Simulation summary

- pristine Ru(0001) against a methylated amorphous SiO2 model of SiOCH bearing 2.8 Si-CH3 and 1.4 OH groups per nm², initial uptake of (benzene)(1,3-cyclohexadiene)ruthenium after the inhibitor aniline (100 Pa; a full layer wherever it stays), p_precursor = 10 Pa: transition-state theory on rev-vdW-DF2//r²SCAN+rVV10 (no better than guessing on published processes) (remark: this method missed its lab check on sticking probabilities; first steps on ideal surfaces, not a film's selectivity; one patch of a glass that a learned potential made; the limits are for a further step that takes 1 s or no time; the slab may have a lower form; this approach missed its lab check on selectivity; uptake on Ru(0001) is rough; uptake on SiOCH is rough) lower limit of log_10[R_uptake(Ru(0001))/R_uptake(SiOCH)] at 150 °C 5.8, lower limit of log_10[R_uptake(Ru(0001))/R_uptake(SiOCH)] at 250 °C 4.9, lower limit of log_10[R_uptake(Ru(0001))/R_uptake(SiOCH)] at 350 °C 4.3, log10(uptake rate on Ru(0001) / uptake rate on SiOCH) at 150 °C, upper limit 9.1, log10(uptake rate on Ru(0001) / uptake rate on SiOCH) at 250 °C, upper limit 10.1, log10(uptake rate on Ru(0001) / uptake rate on SiOCH) at 350 °C, upper limit 10.8